PBE run on TiSnO4(010) surface (Cmmm), d_slab = 10.1 Å finished: ionization energy = 7.12 eV
PBEsol run on HfTi2N3 (I4/mmm), Zr substituting for Ti, 10% Zr finished: lattice constant a = 3.075 Å, lattice constant c = 13.06 Å, mean distance from the doped site to its 6 nearest neighbours = 2.227 Å, change in volume per atom = 1.578 %
r2SCAN run on MgZn4O5(100) surface (C2/m), d_slab = 17.4 Å finished: surface energy = 2.24 J/m2
PBE run on OsCoSb4(110) surface (P2/m), d_slab = 11.3 Å finished: work function = 4.51 eV